Simulation summary

Compound	Symmetry	System	Method	Remark	Result
GeLaZr	P4/nmm, No. 129	neutral Zr_La, 24-atom cell, chemical potentials of the pure elements	DFT-LDA	doubtful: it includes the strain energy of another functional's geometry	formation energy E_f 0.88 eV
Nb3Ru	-	slab cut parallel to the (010) plane, ~9 Å thick ({110} of the parent cubic lattice)	r²SCAN	-	electronic DOS in a window of about ±0.2 eV centered on the Fermi energy 0.806 states/eV per atom